Simulation summary

formula & space group & functional & free-carrier plasma frequency [eV] & Fermi velocity v$_F$ (rms) [×10⁵ m/s] & interconnect figure of merit ρλ [×10⁻¹⁶ Ω m²] & lowest plasma frequency ω$_p$ [eV] & maximum plasma frequency [eV] & resistivity × MFP along the best axis [×10⁻¹⁶ Ω m²] \\
\hline
NiZn$_6$ & Cmcm, #63 & DFT-r2SCAN & 5.80 & 8.64 & 13.5 & 4.43 & 6.61 & 10.2 \\